Computed values

With WC, we obtain for BaZnCdO₃ (space group Imm2) a ΔE_mix vs. Immm BaZn₂O₃ and Immm BaCd₂O₃ of 24.74 meV atom⁻¹. With r2SCAN+rVV10, we obtain for Cr₄Ga (space group I4/m) a density of states N(E) averaged over approximately EF ± 0.2 eV of 0.676 states/eV per atom. Calculations on ordered Ga₀.₄Al₀.₆P₀.₄Sb₀.₆ (space group R3m) (at 3 GPa) with HSE06 (remark: without LO-TO splitting) yield a highest Γ-point phonon frequency of 402 cm-1. Calculations on LaSeO₃F (space group P1̄) (-1.5% uniaxial strain along [001]) with r2SCAN yield a frequency of the lowest Γ-point optical mode (negative values denote imaginary frequencies) of 30.48 cm-1, a ⟨ε∞⟩ of 2.797 and an isotropically averaged refractive index n(λ → ∞) of 1.672. Calculations on Hf2PtS6 (space group P-3m1) (-1% uniaxial strain along [11-20]) with LDA yield a calculated lowest direct band-gap energy E_dir of 1.377 eV. With rVV10, we obtain for AgRhF₄ (space group Cmmm) an E_f of -1.44 eV per atom. Calculations on Ba₃Hg₂Cd₂As₄ (space group P3̄m1) with PBEsol+D3(BJ) yield a density of states N(E) averaged over approximately EF ± 0.4 eV of 0.389 states/eV per atom. Calculations on TaMo₈ (space group I4/mmm) with HSE06 yield an E_f of -0.07 eV per atom.